DFT results

At the HSE06 level, a (110)-oriented surface of MoPt2Ag [P4/mmm, no. 123] (5.9 Å film) shows a theoretical band gap of 0.00 eV.

According to HSE06, a substitutional Sn impurity at the Ta site (SnTa) in Ta2GaC MAX phase (1 in 16) has a substitution energy of 4.77 eV.

At the PET-OMAD-S (machine-learned potential) level, Zr3RuRh2 [P-3m1, no. 164] shows a shear modulus (Hill average) of 30.41 GPa, a Young's modulus (Hill average) of 86.17 GPa, an elastic constant C11 of 225.7 GPa, an elastic constant C12 of 152.0 GPa, an elastic constant C13 of 140.3 GPa and an elastic constant C33 of 237.7 GPa.

At the SOGGA level, a (11-20)-oriented surface of Ti2GaC [R3m, no. 160] (9.1 Å film) (remark: doubtful: it includes the strain energy of another functional's geometry) shows a surface energy of 2.60 J/m2.

At the PBEsol level, LiAlSnSe4 [Imma, no. 74] shows an energy of formation of -0.74 eV/atom.

According to r2SCAN, a (110)-oriented surface of Hf3Au5 [P4/mmm, no. 123] (12.4 Å film) has a surface energy of 1.34 J/m2.

According to r2SCAN, a substitutional Co impurity at the Cu site (CoCu) (site 2 of 3) in Pd4NiCu3 [P4/mmm, no. 123] (1 in 12) (remark: doubtful) has a substitution energy of 0.21 eV.

According to PBEsol, a substitutional Mg impurity at the Ti site (MgTi) in TiMo2Al8 [Cm, no. 8] (1 in 5) has a substitution energy of 1.45 eV.

At the TASK level, a (100)-oriented surface of SrMgSi [Pnma, no. 62] (15.5 Å film) shows a theoretical smallest direct gap of 0.677 eV.

According to OFR2, B substituting for S in rock-salt ScS [Fm-3m] (6.25% B) has a density of states within about 0.4 eV of the Fermi level of 0.521 states/eV per atom.

According to rev-vdW-DF2, MgAu6 [P4/mmm, no. 123] has a density of states within about 0.4 eV of the Fermi level of 0.282 states/eV per atom.

At the r2SCAN+rVV10 level, Ta3WMo2 [P4/mmm] shows a volume of 16.6 Å³/atom.